DFT results

We ran PBEsol on C at the N position (site 1 of 6) in Sc4InAlN6 (scandium indium aluminum nitride) (Pmm2) (sublattice concentration 1/24) and found that its calculated occupied-unoccupied gap is 0.000 eV. We ran SevenNet-l3i5 (machine-learned potential) on wolframite-type scandium niobate and found that its formation energy per atom is -3.01 eV/atom. When Zn4In4PO9 (R3m) (middle pair) is calculated with r2SCAN (remark: doubtful), the calculated occupied-unoccupied gap is 0.124 eV. We ran r2SCAN on Ti substituting for Sn in NiAs-type SnCu (P63/mmc) (1 in 16) and found that its DOS within ~0.4 eV of E_F is 0.377 states/eV per atom, its near-E_F spin polarization is 9.77 %, its total spin magnetic moment of the cell is 1.642 μ_B and its largest local spin magnetic moment μ_spin is 1.144 μ_B. When the (110) surface of Ti2CrZn (P4/mmm) (10.8 Å film) is calculated with LDA, the work function is 4.63 eV. We ran r2SCAN on Fe substituting for Ni in NiZnGa (P42/mmc) (12.5% Fe) and found that its lattice parameter a is 4.132 Å, its cell parameter along the c axis is 5.177 Å, its average bond length at the dopant site (10 nearest neighbors) is 2.458 Å and its volume change per atom is 0.029 %. When FeRh2Ge (iron rhodium germanide) (I4/mmm) is calculated with MACE-MPA-0 (machine-learned potential), the volume is 13.8 Å3/atom. When a 2D sheet of S3Se2SnTeW2 is calculated with HSEsol (remark: doubtful: this k-mesh is coarse for a metal), the work function is 5.21 eV. We ran r2SCAN+SOC on the (11-20) surface of TlCdInBr6 (P312) (14.0 Å film) and found that its calculated band gap is 3.10 eV. When the (001) surface of MnPt6Ni5 (P2/m) (19.4 Å film) is calculated with r2SCAN (remark: doubtful: it includes the strain energy of another functional's geometry), the surface energy γ is 1.69 J/m^2. We ran HSEsol on S3SeTaW (Cm) and found that its calculated band gap is 0.00 eV. We ran MACE-MPA-0+D3(BJ) (machine-learned potential) on Cu2ZrS3 (copper zirconium sulfide) (P2_1/m) (remark: without LO-TO splitting) and found that its highest-frequency Γ mode without LO–TO splitting is 349 1/cm.